Simulation summary

DFT (PBE) run on ordered Ti₀.₂₅Zr₀.₇₅S₀.₅Se₁.₅ in Pm, No. 6 finished: density of states within about 0.4 eV of the Fermi level = 0.172 states/eV per atom
DFT (PBEsol) run on C14 HfFe₂, in the unit cell of TiFe₂ finished: density of states within about 0.4 eV of the Fermi level = 1.169 states/eV per atom, spin polarisation near the Fermi level = -11.17 %, largest spin moment on one atom = 0.731 μB
DFT (PBE) run on L10 PtMn (remark: doubtful: the run may have ended in a false, metastable or unconverged electronic or spin state) finished: density of states within about 0.4 eV of the Fermi level = 0.525 states/eV per atom, largest spin moment on one atom = 3.453 μB; vs experimental value: ordered moment 4.3 μB (for Mn, atomically ordered)
r2SCAN meta-GGA run on Co9S8 in Fm-3m, -2% uniaxial strain along [001] finished: density of states within about 0.4 eV of the Fermi level = 0.406 states/eV per atom, energy relative to the unstrained cell = 3.800 meV/atom, uniaxial stress, positive in tension = -4.471 GPa
DFT (PBE) run on Zr3CN2 in C2/m finished: density of states within about 0.4 eV of the Fermi level = 0.299 states/eV per atom, energy relative to the C2/m order with 44% unlike pairs = 8.551 meV/atom
DFT (PBE) run on IrAgCuAl₉ in P4mm, No. 99 finished: density of states within about 0.4 eV of the Fermi level = 0.343 states/eV per atom
DFT (PBE) run on PdNi₆AgIn₄ in Pmm2, No. 25, (001) plane strained biaxially by +1.5% finished: density of states within about 0.4 eV of the Fermi level = 0.764 states/eV per atom, energy relative to the unstrained cell = 4.002 meV/atom, mean in-plane stress, positive in tension = 2.362 GPa
DFT (PBEsol) run on Fe₂PdZn in P4/mmm, No. 123 (remark: not the ground state; doubtful: the average over energy may be far from the value at the Fermi level itself, and can even change the other way) finished: density of states within about 0.4 eV of the Fermi level = 1.275 states/eV per atom
DFT (PBE) run on MnFe4Pd11 in Cm finished: density of states within about 0.4 eV of the Fermi level = 0.861 states/eV per atom, spin polarisation near the Fermi level = -42.92 %, largest spin moment on one atom = 3.741 μB
r2SCAN meta-GGA run on Ir3O8 in Cmmm finished: density of states within about 0.4 eV of the Fermi level = 0.692 states/eV per atom
DFT (PBEsol) run on FeSb3 in Im-3, on the lattice of RhSb3 finished: density of states within about 0.4 eV of the Fermi level = 0.756 states/eV per atom, spin polarisation near the Fermi level = -67.10 %, shear modulus (Hill average) = 43.82 GPa, Young's modulus (Hill average) = 107.6 GPa, elastic constant C11 = 146.5 GPa, elastic constant C12 = 25.51 GPa
DFT (PBE) run on LaMg₂B in P6₂22, No. 180 finished: density of states within about 0.4 eV of the Fermi level = 0.746 states/eV per atom
DFT (PBEsol) run on HfTi₂NbSi₈ in Amm2, No. 38, (001) plane strained biaxially by +4.5% finished: density of states within about 0.4 eV of the Fermi level = 0.375 states/eV per atom, energy relative to the unstrained cell = 54.28 meV/atom, mean in-plane stress, positive in tension = 12.27 GPa
revTPSS run on Si₆C₅Ge in Cm, No. 8 finished: density of states within about 0.4 eV of the Fermi level = 0.082 states/eV per atom
DFT (PBE) run on FeTeS in P2₁/c, No. 14, +2% strain applied along the [010] axis (remark: doubtful) finished: density of states within about 0.4 eV of the Fermi level = 0.570 states/eV per atom
r2SCAN meta-GGA run on TaNb₂W₃C₅ in Cm, No. 8, under biaxial strain of +2% in the (010) plane, other dimensions fixed finished: density of states within about 0.4 eV of the Fermi level = 0.386 states/eV per atom, energy relative to the unstrained cell = 17.59 meV/atom, mean in-plane stress, positive in tension = 11.57 GPa
r2SCAN meta-GGA run on Pd₃NiSi₈ in Cmmm, No. 65, in the unit cell of Co₃NiSi₈ finished: density of states within about 0.4 eV of the Fermi level = 0.246 states/eV per atom
WC run on Fe3SSe2 in P63/mmc finished: density of states within about 0.4 eV of the Fermi level = 1.106 states/eV per atom, spin polarisation near the Fermi level = -43.97 %, largest spin moment on one atom = 2.585 μB
DFT (PBEsol) run on manganese in P4₁32, No. 213 finished: density of states within about 0.4 eV of the Fermi level = 1.475 states/eV per atom
DFT (PBEsol) run on HfZrSnSiSe8 in Pmmm finished: density of states within about 0.4 eV of the Fermi level = 0.275 states/eV per atom
DFT-LDA run on HfV2C3 in C2/m, on the lattice of HfTa2C3 finished: density of states within about 0.4 eV of the Fermi level = 0.583 states/eV per atom
r2SCAN meta-GGA run on Ti4Co7Ge6 in Im-3m, on the lattice of Zr4Co7Ge6 finished: density of states within about 0.4 eV of the Fermi level = 0.640 states/eV per atom
LAK run on Mn3S2Se in I-4m2, no spin finished: density of states within about 0.4 eV of the Fermi level = 0.648 states/eV per atom
DFT (PBEsol) run on Hf5CuSn3 in P63/mcm, -2.4% uniaxial strain along [0001] finished: density of states within about 0.4 eV of the Fermi level = 0.686 states/eV per atom, energy relative to the unstrained cell = 8.294 meV/atom, uniaxial stress, positive in tension = -5.666 GPa
DFT (PBE) run on WMo₂N₃ in P6₃/mmc, No. 194 finished: density of states within about 0.4 eV of the Fermi level = 0.469 states/eV per atom
PW91 run on BePd in Pm-3m, on the lattice of MnPd finished: density of states within about 0.4 eV of the Fermi level = 0.425 states/eV per atom
DFT-LDA run on TiTaO₄ in P4̄2₁m, No. 113 finished: density of states within about 0.4 eV of the Fermi level = 0.541 states/eV per atom, spin polarisation near the Fermi level = 42.77 %, largest spin moment on one atom = 0.647 μB
r2SCAN meta-GGA run on Ge9Sn2Si in Cm finished: density of states within about 0.4 eV of the Fermi level = 0.028 states/eV per atom
rev-vdW-DF2 run on NbSiCSn in P3m1 finished: density of states within about 0.4 eV of the Fermi level = 0.727 states/eV per atom
DFT (PBEsol) run on VNbO₄ in P2₁, No. 4, +2% strain applied along the [100] axis finished: density of states within about 0.4 eV of the Fermi level = 0.441 states/eV per atom, spin polarisation near the Fermi level = 72.04 %, largest spin moment on one atom = 1.624 μB, energy relative to the unstrained cell = 2.253 meV/atom, uniaxial stress, positive in tension = 3.581 GPa
DFT (PBE) run on ZrCrMnOs in I4̄m2, No. 119, in the unit cell of ZrMoMnOs finished: density of states within about 0.4 eV of the Fermi level = 1.278 states/eV per atom, largest spin moment on one atom = 2.350 μB
AM05 run on Mo₃ReS₈ in Pmm2, No. 25, +3% strain applied along the [100] axis (remark: doubtful) finished: density of states within about 0.4 eV of the Fermi level = 0.269 states/eV per atom